Calculated properties

crystal & case & theory & remark & result \\
\hline
the reaction CH3CHCH* → CH2CHCH* + H* on Si-terminated Mo5Si3(110) & - & harmonic transition-state theory on RPBE//rev-vdW-DF2 & a much lower path may exist & decadic logarithm of the forward rate coefficient in s⁻¹ at 200 °C -0.3; decadic logarithm of the forward rate coefficient in s⁻¹ at 300 °C 1.9; decadic logarithm of the forward rate coefficient in s⁻¹ at 400 °C 3.4; base-10 logarithm of the per-site reverse rate constant in s⁻¹ at 300 °C and unit coverages 2.8 \\
dissociation of adsorbed Ru(CH$_{2}$CHCHCH$_{2}$)(CO)$_{3}$ to adsorbed Ru(CH$_{2}$CHCHCH$_{2}$)(CO)$_{2}$ and CO on the Ru(0001) surface with CH$_{2}$CHCHCH$_{2}$ preadsorbed at a coverage of 1.9 nm⁻² & 1.59 nm² surface supercell & harmonic transition-state theory on r²SCAN+rVV10//rev-vdW-DF2 & the same calculation in rev-vdW-DF2 missed its lab check on clean surfaces' barriers; a ligand is bound by another atom than usual; may be too fast, as any rise to the separated fragments isn't counted & decadic logarithm of the forward rate coefficient in s⁻¹ at 200 °C 6.7; decadic logarithm of the forward rate coefficient in s⁻¹ at 300 °C 7.9; decadic logarithm of the forward rate coefficient in s⁻¹ at 400 °C 8.8 \\
SiH$_{3}$CH$_{3}$* dissociation to CH$_{3}$* and SiH$_{3}$* on the Si-terminated TaSi$_{2}$(10$\bar{1}$2) surface at a precoverage of 6.5 I nm⁻² & 1.53 nm² surface supercell & harmonic transition-state theory on r²SCAN+rVV10//rev-vdW-DF2 & the same calculation in rev-vdW-DF2 missed its lab check on clean surfaces' barriers; the surface itself rearranges; an adsorbed state may be short-lived; the barrier may be far too high, as the path may not begin at the reactant's lowest pose; the search may have missed a lower arrangement of the layer; only an estimate, as no saddle converged & decadic logarithm of the forward rate coefficient in s⁻¹ at 200 °C -9.9; decadic logarithm of the forward rate coefficient in s⁻¹ at 300 °C -6.5; decadic logarithm of the forward rate coefficient in s⁻¹ at 400 °C -4.1 \\
the reaction Zr(CH3)2* → Zr(CH3)* + CH3* on Al-terminated D023-ZrAl3(110) & - & harmonic transition-state theory on optB88-vdW//rev-vdW-DF2 & the same calculation in rev-vdW-DF2 missed its lab check on barriers; the saddle has no imaginary mode on a rigid slab & decadic logarithm of the forward rate coefficient in s⁻¹ at 200 °C 4.9; decadic logarithm of the forward rate coefficient in s⁻¹ at 300 °C 6.6; decadic logarithm of the forward rate coefficient in s⁻¹ at 400 °C 7.8; base-10 logarithm of the per-site reverse rate constant in s⁻¹ at 300 °C and unit coverages 7.7 \\
reaction Mo(PF3)* → Mo* + PF3* on Si-terminated hexagonal MoSi2(10-11) & - & harmonic transition-state theory on rev-vdW-DF2 & this method missed its lab check on barriers; only an estimate, as no saddle converged & decadic logarithm of the forward rate coefficient in s⁻¹ at 200 °C 1.4; decadic logarithm of the forward rate coefficient in s⁻¹ at 300 °C 3.5; decadic logarithm of the forward rate coefficient in s⁻¹ at 400 °C 5.0; base-10 logarithm of the per-site reverse rate constant in s⁻¹ at 300 °C and unit coverages 5.6 \\
the reaction PH2* → PH* + H* on Co/Si-terminated CoSi2(110) & - & harmonic transition-state theory on RPBE//rev-vdW-DF2 & - & decadic logarithm of the forward rate coefficient in s⁻¹ at 200 °C 9.7; decadic logarithm of the forward rate coefficient in s⁻¹ at 300 °C 10.3; decadic logarithm of the forward rate coefficient in s⁻¹ at 400 °C 10.8; base-10 logarithm of the per-site reverse rate constant in s⁻¹ at 300 °C and unit coverages 10.4 \\
cyclo[C(CH$_{3}$)CH$_{2}$CH$_{2}$CH$_{2}$CH$_{2}$]_ads → cyclo[C(CH$_{3}$)CH$_{2}$CH$_{2}$CH$_{2}$CH]_ads + H_ads at the Hf/N-terminated HfN(100) surface & - & harmonic transition-state theory on r²SCAN+rVV10//rev-vdW-DF2 & the same calculation in rev-vdW-DF2 missed its lab check on barriers & decadic logarithm of the forward rate coefficient in s⁻¹ at 200 °C 1.1; decadic logarithm of the forward rate coefficient in s⁻¹ at 300 °C 3.2; decadic logarithm of the forward rate coefficient in s⁻¹ at 400 °C 4.8; base-10 logarithm of the per-site reverse rate constant in s⁻¹ at 300 °C and unit coverages 1.3 \\
reaction Mo(PhEt)2* → Mo(cyclo[C(CHCH3)CHCHCHCHCH])(PhEt)* + H* on Mo(321) precovered with 7.8 H per nm² & 1.67 nm² cell, PhEt: ethylbenzene & harmonic transition-state theory on optB88-vdW//rev-vdW-DF2 & the same calculation in rev-vdW-DF2 missed its lab check on clean surfaces' barriers; an adsorbate's ring lies on the surface, and has nearly left its metal; may be too fast, as any rise to the separated fragments isn't counted & decadic logarithm of the forward rate coefficient in s⁻¹ at 200 °C 6.9; decadic logarithm of the forward rate coefficient in s⁻¹ at 300 °C 7.9; decadic logarithm of the forward rate coefficient in s⁻¹ at 400 °C 8.6 \\
elementary step *BH → *B + *H on Pt(111) & - & harmonic transition-state theory on RPBE//rev-vdW-DF2 & - & decadic logarithm of the forward rate coefficient in s⁻¹ at 200 °C 5.6; decadic logarithm of the forward rate coefficient in s⁻¹ at 300 °C 6.9; decadic logarithm of the forward rate coefficient in s⁻¹ at 400 °C 7.8; base-10 logarithm of the per-site reverse rate constant in s⁻¹ at 300 °C and unit coverages 10.5 \\
the reaction CH3C(CH2)NCH* → CH2C(CH2)NCH* + H* on Ni/Si-terminated NiSi(010) (axes b < a < c) & - & harmonic transition-state theory on r²SCAN+rVV10//rev-vdW-DF2 & the same calculation in rev-vdW-DF2 missed its lab check on barriers & decadic logarithm of the forward rate coefficient in s⁻¹ at 200 °C 3.3; decadic logarithm of the forward rate coefficient in s⁻¹ at 300 °C 4.9; decadic logarithm of the forward rate coefficient in s⁻¹ at 400 °C 6.1; base-10 logarithm of the per-site reverse rate constant in s⁻¹ at 300 °C and unit coverages 4.6 \\
Br loss from SiBr$_{2}$Cl* to give SiBrCl* and Br* on the Si-terminated (210) facet of HfSi (axis convention b < c < a) & - & harmonic transition-state theory on RPBE//rev-vdW-DF2 & - & decadic logarithm of the forward rate coefficient in s⁻¹ at 200 °C 12.0; decadic logarithm of the forward rate coefficient in s⁻¹ at 300 °C 12.1; decadic logarithm of the forward rate coefficient in s⁻¹ at 400 °C 12.2; base-10 logarithm of the per-site reverse rate constant in s⁻¹ at 300 °C and unit coverages 9.7 \\
N$_{2}$H$_{4}$(ads) → NH$_{2}$NH(ads) + H(ads) on acetylacetonate-covered Ir(211) (1.6 ligands/nm²) & 1.82 nm² cell, acac: acetylacetonate & harmonic transition-state theory on r²SCAN+rVV10//rev-vdW-DF2 & the same calculation in rev-vdW-DF2 missed its lab check on clean surfaces' barriers; the layer rearranges into a higher form than its reference, and a lower one may exist; the layer has a lower arrangement that the search missed; the layer rearranges into a lower form than its reference; the search may have missed a lower arrangement of the layer & decadic logarithm of the forward rate coefficient in s⁻¹ at 200 °C 7.2; decadic logarithm of the forward rate coefficient in s⁻¹ at 300 °C 8.3; decadic logarithm of the forward rate coefficient in s⁻¹ at 400 °C 9.0; base-10 logarithm of the per-site reverse rate constant in s⁻¹ at 300 °C and unit coverages 3.5 \\
Al(acac)* → Al* + acac* on the Co(0001) surface & acac: acetylacetonate & harmonic transition-state theory on rev-vdW-DF2 & this method missed its lab check on barriers; DFT didn't follow the whole path & decadic logarithm of the forward rate coefficient in s⁻¹ at 200 °C -3.8; decadic logarithm of the forward rate coefficient in s⁻¹ at 300 °C -1.2; decadic logarithm of the forward rate coefficient in s⁻¹ at 400 °C 0.6; base-10 logarithm of the per-site reverse rate constant in s⁻¹ at 300 °C and unit coverages 11.1 \\
reaction Ru(tmm)* → Ru* + tmm* on Al/Ru-terminated RuAl(110) & tmm: trimethylenemethane & harmonic transition-state theory on RPBE//rev-vdW-DF2 & - & decadic logarithm of the forward rate coefficient in s⁻¹ at 200 °C 3.1; decadic logarithm of the forward rate coefficient in s⁻¹ at 300 °C 4.8; decadic logarithm of the forward rate coefficient in s⁻¹ at 400 °C 6.0; base-10 logarithm of the per-site reverse rate constant in s⁻¹ at 300 °C and unit coverages 8.4 \\
reaction Ni(CH2CHCH2)(Cp)* → Ni(CH2CCH2)(Cp)* + H* on Ni-terminated δ-Ni2Si(100) (axes b < a < c) precovered with 5.7 CH3 per nm² & 1.05 nm² surface supercell & harmonic transition-state theory on r²SCAN+rVV10//rev-vdW-DF2 & the same calculation in rev-vdW-DF2 missed its lab check on clean surfaces' barriers; the layer rearranges into a higher form than its reference, and a lower one may exist; may be too fast, as any rise to the separated fragments isn't counted & decadic logarithm of the forward rate coefficient in s⁻¹ at 200 °C 5.3; decadic logarithm of the forward rate coefficient in s⁻¹ at 300 °C 6.6; decadic logarithm of the forward rate coefficient in s⁻¹ at 400 °C 7.6 \\
AlH2(C5H5)(ads) → AlH(C5H5)(ads) + H(ads) on RhAl(110) with mixed Al/Rh termination & - & harmonic transition-state theory on optB88-vdW//rev-vdW-DF2 & the same calculation in rev-vdW-DF2 missed its lab check on barriers; an adsorbate's ring lies on the surface, and has nearly left its metal & decadic logarithm of the forward rate coefficient in s⁻¹ at 200 °C 12.6; decadic logarithm of the forward rate coefficient in s⁻¹ at 300 °C 12.7; decadic logarithm of the forward rate coefficient in s⁻¹ at 400 °C 12.8; base-10 logarithm of the per-site reverse rate constant in s⁻¹ at 300 °C and unit coverages 12.6 \\
Mo(N(CH$_{3}$)$_{2}$)4(NH$_{2}$)* → Mo(N(CH$_{3}$)$_{2}$)4* + NH$_{2}$* on Mo/N-terminated β-Mo$_{2}$N(001) & - & harmonic transition-state theory on rev-vdW-DF2 & this method missed its lab check on barriers & decadic logarithm of the forward rate coefficient in s⁻¹ at 200 °C 4.0; decadic logarithm of the forward rate coefficient in s⁻¹ at 300 °C 5.6; decadic logarithm of the forward rate coefficient in s⁻¹ at 400 °C 6.8; base-10 logarithm of the per-site reverse rate constant in s⁻¹ at 300 °C and unit coverages 5.9 \\
dissociation of adsorbed CH$_{3}$NH$_{2}$ into CH$_{3}$NH* and H* on Al-terminated Ni$_{2}$Al$_{3}$(10$\bar{1}$1) & - & harmonic transition-state theory on rev-vdW-DF2 & this method missed its lab check on barriers & decadic logarithm of the forward rate coefficient in s⁻¹ at 200 °C 6.4; decadic logarithm of the forward rate coefficient in s⁻¹ at 300 °C 7.5; decadic logarithm of the forward rate coefficient in s⁻¹ at 400 °C 8.4; base-10 logarithm of the per-site reverse rate constant in s⁻¹ at 300 °C and unit coverages -0.8; log10 of the reaction probability per gas-surface collision at 300 °C 0.0 \\
SiCl$_{4}$(ads) → SiCl$_{3}$(ads) + Cl(ads) on TiSi$_{2}$(111) (C54 phase, Si termination, I precoverage 5.9 nm⁻²) & 1.36 nm² surface supercell & harmonic transition-state theory on RPBE//rev-vdW-DF2 & the layer has a lower arrangement that the search missed; the barrier may be too high, as the path starts above the reactants' lowest state; the layer rearranges into a higher form than its reference, and a lower one may exist; DFT didn't follow the whole path; may be too fast, as any rise to the separated fragments isn't counted; the reactant is unbound in this method, so this means little & decadic logarithm of the forward rate coefficient in s⁻¹ at 200 °C -15.4; decadic logarithm of the forward rate coefficient in s⁻¹ at 300 °C -10.6; decadic logarithm of the forward rate coefficient in s⁻¹ at 400 °C -7.2 \\
SiClOCH$_{3}$* dissociation to CH$_{3}$O* and SiCl* on the Si termination of ZrSi$_{2}$(021) (c < a < b setting) & - & harmonic transition-state theory on RPBE//rev-vdW-DF2 & the barrier may be too low, as DFT didn't follow the whole path & decadic logarithm of the forward rate coefficient in s⁻¹ at 200 °C 2.7; decadic logarithm of the forward rate coefficient in s⁻¹ at 300 °C 4.3; decadic logarithm of the forward rate coefficient in s⁻¹ at 400 °C 5.4; base-10 logarithm of the per-site reverse rate constant in s⁻¹ at 300 °C and unit coverages -0.9 \\
surface reaction Si$_{2}$Cl$_{6}$* → SiCl$_{2}$SiCl$_{3}$* + Cl* over CoSi(100) (Co/Si termination) at an iPr-amd coverage of 1.3 per nm² & 1.56 nm² cell, iPr-amd: N,N'-diisopropylacetamidinate & harmonic transition-state theory on optB88-vdW//rev-vdW-DF2 & the same calculation in rev-vdW-DF2 missed its lab check on clean surfaces' barriers; may be too fast, as any rise to the separated fragments isn't counted & decadic logarithm of the forward rate coefficient in s⁻¹ at 200 °C 12.3; decadic logarithm of the forward rate coefficient in s⁻¹ at 300 °C 12.3; decadic logarithm of the forward rate coefficient in s⁻¹ at 400 °C 12.4; base-10 logarithm of the reaction probability per incident gas molecule at 300 °C, if not blocked by the layer 0.0 \\
reaction Al(CH3)2(Cp)* → Al(CH3)2* + (Cp)* on Al-terminated θ-CuAl2(001) & - & harmonic transition-state theory on rev-vdW-DF2 & this method missed its lab check on barriers; an adsorbate's ring lies on the surface, and has nearly left its metal; DFT didn't follow the whole path & decadic logarithm of the forward rate coefficient in s⁻¹ at 200 °C 11.1; decadic logarithm of the forward rate coefficient in s⁻¹ at 300 °C 11.4; decadic logarithm of the forward rate coefficient in s⁻¹ at 400 °C 11.6 \\
reaction Ti(N(CH3)2)2Cl2* → Ti(N(CH3)2)2Cl* + Cl* on Al-terminated Al3Ti(110) precovered with 17.1 Al per nm² & 1.4 nm² surface supercell & harmonic transition-state theory on r²SCAN+rVV10//rev-vdW-DF2 & the same calculation in rev-vdW-DF2 missed its lab check on clean surfaces' barriers; may be too fast, as any rise to the separated fragments isn't counted & decadic logarithm of the forward rate coefficient in s⁻¹ at 200 °C 8.9; decadic logarithm of the forward rate coefficient in s⁻¹ at 300 °C 9.7; decadic logarithm of the forward rate coefficient in s⁻¹ at 400 °C 10.2; log10 of the reaction probability per gas-surface collision at 300 °C -2.3 \\
SiHCl$_{3}$* → SiHCl$_{2}$* + Cl* step on Si-terminated NbSi$_{2}$(10$\bar{1}$2) at a CH$_{3}$O precoverage of 3.9 nm⁻² & 1.53 nm² surface supercell & harmonic transition-state theory on RPBE//rev-vdW-DF2 & it may split as it lands; the path may rise further; only an estimate, as no saddle converged; may be too fast, as any rise to the separated fragments isn't counted; the reactant is unbound in this method, so this means little & decadic logarithm of the forward rate coefficient in s⁻¹ at 200 °C 5.3; decadic logarithm of the forward rate coefficient in s⁻¹ at 300 °C 6.4; decadic logarithm of the forward rate coefficient in s⁻¹ at 400 °C 7.3 \\
O$_{2}$* → 2 O* on EtCp-precovered Rh(211) (1.7 EtCp/nm²) & 1.78 nm² surface supercell & harmonic transition-state theory on RPBE//rev-vdW-DF2 & it may split as it lands & decadic logarithm of the forward rate coefficient in s⁻¹ at 200 °C 11.4; decadic logarithm of the forward rate coefficient in s⁻¹ at 300 °C 11.7; decadic logarithm of the forward rate coefficient in s⁻¹ at 400 °C 11.9 \\
the reaction AlH2(N(CH3)2)* → AlH2* + N(CH3)2* on Al/Cu-terminated η2-CuAl(001) (axes b < c < a) & - & harmonic transition-state theory on r²SCAN+rVV10//rev-vdW-DF2 & the same calculation in rev-vdW-DF2 missed its lab check on barriers & decadic logarithm of the forward rate coefficient in s⁻¹ at 200 °C 0.0; decadic logarithm of the forward rate coefficient in s⁻¹ at 300 °C 2.3; decadic logarithm of the forward rate coefficient in s⁻¹ at 400 °C 3.9; base-10 logarithm of the per-site reverse rate constant in s⁻¹ at 300 °C and unit coverages 7.3; log10 of the reaction probability per gas-surface collision at 300 °C 0.0 \\
F loss from MoF$_{6}$* to give MoF$_{5}$* and F* on the Si-terminated (110) facet of Mo$_{3}$Si already carrying 7.4 Cl adatoms per nm² & 1.35 nm² surface supercell & harmonic transition-state theory on RPBE//rev-vdW-DF2 & the layer rearranges into a higher form than its reference, and a lower one may exist; may be too fast, as any rise to the separated fragments isn't counted; the reactant is unbound in this method, so this means little & decadic logarithm of the forward rate coefficient in s⁻¹ at 200 °C 12.5; decadic logarithm of the forward rate coefficient in s⁻¹ at 300 °C 12.5; decadic logarithm of the forward rate coefficient in s⁻¹ at 400 °C 12.5 \\
reaction Pt(CH3)3(Cp)* → Pt(CH3)2(Cp)* + CH3* on Si-terminated PtSi(011) (axes b < a < c) precovered with 3.8 CH3 per nm² & 1.58 nm² surface supercell & harmonic transition-state theory on optB88-vdW//rev-vdW-DF2 & the same calculation in rev-vdW-DF2 missed its lab check on clean surfaces' barriers; the saddle is mainly another motion than the bond's breaking; may be too fast, as any rise to the separated fragments isn't counted & decadic logarithm of the forward rate coefficient in s⁻¹ at 200 °C 4.4; decadic logarithm of the forward rate coefficient in s⁻¹ at 300 °C 5.9; decadic logarithm of the forward rate coefficient in s⁻¹ at 400 °C 7.0; base-10 logarithm of the reaction probability per incident gas molecule at 300 °C, if not blocked by the layer 0.0 \\
Cl transfer from Al(CH$_{3}$CH(CH$_{2}$)CH$_{3}$)3Cl* to the Al/Ir-terminated IrAl(110) surface to give Al(CH$_{3}$CH(CH$_{2}$)CH$_{3}$)3* and Cl* & - & harmonic transition-state theory on optB88-vdW//rev-vdW-DF2 & the same calculation in rev-vdW-DF2 missed its lab check on barriers; a bond is so stretched that an adsorbate may be little more than its pieces; the saddle has no imaginary mode on a rigid slab; the barrier may be too low, as DFT didn't follow the whole path & decadic logarithm of the forward rate coefficient in s⁻¹ at 200 °C 8.3; decadic logarithm of the forward rate coefficient in s⁻¹ at 300 °C 9.2; decadic logarithm of the forward rate coefficient in s⁻¹ at 400 °C 9.8 \\
decomposition of SiCl$_{2}$I* to SiClI* and Cl* on the Sc/Si-terminated (010) surface of ScSi indexed with c < a < b & - & harmonic transition-state theory on RPBE//rev-vdW-DF2 & - & decadic logarithm of the forward rate coefficient in s⁻¹ at 200 °C 11.6; decadic logarithm of the forward rate coefficient in s⁻¹ at 300 °C 11.8; decadic logarithm of the forward rate coefficient in s⁻¹ at 400 °C 11.9; base-10 logarithm of the per-site reverse rate constant in s⁻¹ at 300 °C and unit coverages 2.7 \\
the reaction ScCp3* → Sc(cyclo[CCHCHCHCH])Cp2* + H* on Al/Sc-terminated Al3Sc(111) precovered with 6.9 CH3 per nm² & 2.03 nm² cell & harmonic transition-state theory on rev-vdW-DF2 & this method missed its lab check on clean surfaces' barriers; the surface itself rearranges; the layer rearranges into a higher form than its reference, and a lower one may exist; may be too fast, as any rise to the separated fragments isn't counted & decadic logarithm of the forward rate coefficient in s⁻¹ at 200 °C -0.1; decadic logarithm of the forward rate coefficient in s⁻¹ at 300 °C 2.0; decadic logarithm of the forward rate coefficient in s⁻¹ at 400 °C 3.4; base-10 logarithm of the reaction probability per incident gas molecule at 300 °C, if not blocked by the layer -10.5 \\